Computed values

Calculations on a neutral Li vacancy defect (5-fold site) in Li4AlTaO6 in Amm2 (pure-element reservoirs, 36-atom supercell) with PBE (remark: doubtful: it includes the strain energy of another functional's geometry) yield a defect formation energy of 4.58 eV.
Calculations on a neutral Ru vacancy defect (next to 1 Ge, 6 Ru and 6 Si) in Ru4GeSi3 in R3 (pure-element reservoirs, 32-atom supercell) with RPBE (remark: doubtful: it includes the strain energy of another functional's geometry) yield a defect formation energy of 1.30 eV.
Calculations on a neutral C vacancy defect (site 2 of 5) in SnSi4C5 in R3m (pure-element reservoirs, 40-atom supercell) with PBEsol yield a defect formation energy of -0.06 eV.
With PBEsol, we obtain for a neutral Ni antisite on the Zn site in Heusler Ni2ZnGe (pure-element reservoirs, 32-atom supercell) a defect formation energy of 0.00 eV.
Calculations on a neutral Mg vacancy defect in MgPb2S2Se in C2/m (pure-element reservoirs, 30-atom supercell) with PET-MAD-S 1.6 (machine-learned potential) yield a defect formation energy of 3.67 eV.
Calculations on a neutral Ba interstitial in orthorhombic BaBr2 in Pnma (supercell of 24 atoms, under bromine-rich conditions) with PET-OMat-S (machine-learned potential) yield a defect formation energy of 9.55 eV.
Calculations on a neutral Bi vacancy defect in Bi2GeO5 in Cmc2_1 (pure-element reservoirs, 32-atom supercell) with r2SCAN+rVV10 (remark: doubtful: it includes the strain energy of another functional's geometry) yield a defect formation energy of 7.51 eV.
Calculations on a neutral N interstitial in HfTa3C4 in R-3m (+3% biaxial (111) strain, 32-atom supercell, elemental reference states) with r²SCAN (remark: doubtful: it includes the strain energy of another functional's geometry) yield a defect formation energy of 2.20 eV.